First-principles data

Formula; Symmetry; Case; Method; Calculated band gap [eV]; measured
ordered Mg0.25Cd0.75S0.25Te0.75; P3m1, trigonal; (11-20) surface plane, 4.5 Å thin film; DFT-HSE06; 3.26; -
MnCoGe; P-62m, hexagonal; (10-10) surface plane, 15.8 Å thin film; DFT-PBEsol; 0.00; -
Ag8In; I4/mmm, tetragonal; (001) surface plane, 8.3 Å thin film; DFT-HSE06; 0.00; -
Pd3Au3Cu2; Immm; (100) surface, 3.9 Å film; DFT-HSE06; 0.00; -
Ta2WMoO11; R3m, rhombohedral; two-dimensional crystal, 2 ML; r2SCAN+rVV10; 3.22; -
VTe4; P4/nbm, tetragonal; two-dimensional crystal, 2 ML; HSE06+D3(BJ); 0.00; -
In4AlP2Sb3; C2; (100) surface, 19.5 Å film; DFT-HSE06; 1.38; -
ordered Sn0.5Si0.5O2; Pc, monoclinic; -; PBE0@PBE; 5.38; -
KLa2MnO5; Immm, orthorhombic; -; r2SCAN+rVV10; 0.00; -
HfZrC; P3m1, trigonal; (11-20) surface plane, 6.5 Å thin film; HISS; 0.00; -
Cu3Si; Pm-3m; (111) surface, 4.2 Å film; DFT-HSE06; 0.00; -
K4AgAuBr10; P4mm, tetragonal; -; B3PW91; 1.04; -
Si2Te3; P-31m, trigonal; -; DFT (LDA); 0.00; Si2Te3 (hexagonal, P-31c): band gap = 1.89 eV
ordered Mg0.4Cd0.6S0.2Se0.8; Cm, monoclinic; -; DFT-HSE06; 2.05; -
HfPd4Zn5; P4/mmm, tetragonal; (110) surface plane, 6.5 Å thin film; DFT-HSE06; 0.00; -
Ti2NbCN2; I4mm; (100) surface, 6.1 Å film; r2SCAN+D3(BJ)-ATM; 0.00; -
Ag2CuIn4; C2/m, monoclinic; (110) surface plane, 12.2 Å thin film; DFT-PBEsol; 0.00; -
Ac2SeSH2; C2/m; -; DFT-HSE06; 3.28; -
MgY2Cu2; P4/mbm, tetragonal; (100) surface plane, 11.4 Å thin film; r2SCAN+SOC; 0.00; -
BeSe; P-3m1, trigonal; -; r2SCAN+D3(BJ); 3.44; BeSe (F-43m): band gap = 4.2 eV
ordered In0.5Ga0.5Sb; Pmc2_1, orthorhombic; (110) surface plane, 11.6 Å thin film; r2SCAN-L; 0.73; bulk In0.5Ga0.5Sb (alloy, F-43m): band gap = 0.34 eV
BeZn4S5; I-4m2, tetragonal; -; sX-LDA; 3.55; -
Sc4Au3Sn; R-3m, rhombohedral; (10-10) surface plane, 4.2 Å thin film; DFT-PBEsol; 0.00; -
SrCaTe4; P4/nbm; (100) surface, 6.8 Å film; DFT-HSE06; 2.08; -